HSE06 predicts that a Si vacancy with added H near the interface of nitrided SiO2 on 4H-SiC(11-20) (2.2 Å deep in the 4H-SiC, measured from interface 1) (remark: one site in one model; the passivant doesn't stay bonded at the defect; the defect moves or rebonds away from this site; its depth differs with its charge) has a total spin magnetization in charge state +2 of 1 μ_B, a shortest bond length of the H atom, to N, charge state +2 of 1.027 Å, an IAO charge on the hydrogen atom (q = +2) of 0.33 e and a maximum Hirshfeld spin moment on a single atom (C), charge state +2 of 0.53 μ_B.